Simulation summary

[DFT (r2SCAN)] hexagonal BaTaS3 (barium tantalum sulfide) (space group No. 194): N(EF) including spin-orbit coupling = 0.23 per eV per atom
[DFT (r2SCAN)] cubic TaO (tantalum monoxide) (space group No. 221): N(EF) including spin-orbit coupling = 0.27 per eV per atom, E_coh (SOC) = 7.33 eV per atom